First-principles data

formula  system  method  remark  ε∞ (mean)
tetragonal (P42/nmc) HfO2 with Ba on 3.12% of the cation sites and W on 3.12% of the cation sites  stress-free, one quasi-random Hf30BaWO64 cell  LDA  not checked against measurements; the tetragonal cell is distorted, and is tetragonal only on average  5.27
polar orthorhombic (Pca21) HfO2 with Al on 6.25% of the cation sites and Mo on 3.12% of the cation sites  relaxed lattice parameters and positions (zero stress), one Hf29Al2MoO64 SQS, no configurational averaging  LDA  not checked against measurements  5.25
monoclinic (P21/c) ZrO2 with Eu on 12.5% of the cation sites and compensating vacancies on 3.12% of the O sites  stress-free, one quasi-random Zr28Eu4O62 cell  r²SCAN  not checked against measurements  4.72
tetragonal (P42/nmc) Hf0.5Zr0.5O2:Ho with Ho at a cation-site fraction of 18.8% and compensating V_O at an O-site fraction of 4.69%  relaxed lattice parameters and positions (zero stress), one Hf13Zr13Ho6O61 SQS, no configurational averaging  LDA  not checked against measurements; the tetragonal cell is distorted, and is tetragonal only on average; nearer to cubic than to tetragonal  5.17